DFT results

* C2HfZr (No. 123): DFT-PBEsol heat of formation -0.97 eV/atom
* AlB2-type B2Zr, biaxially strained by -0.8% in the (11-20) plane: DFT-PBEsol perpendicular strain ε⊥ along the (11-20) normal 0.266 %
* OZn (No. 216), biaxially strained by +0.75% in the (001) plane: DFT-PBEsol energy difference ΔE with respect to the unstrained lattice 0.353 meV/atom, average in-plane stress (tensile positive) 0.711 GPa
* B2 MoTa: DFT-PBE N(E) within ~0.2 eV of EF 0.637 states/eV per atom, G_VRH 79.84 GPa, VRH Young's modulus 214.7 GPa, single-crystal elastic constant C11 377.0 GPa, single-crystal elastic constant C12 156.1 GPa, single-crystal elastic constant C44 64.11 GPa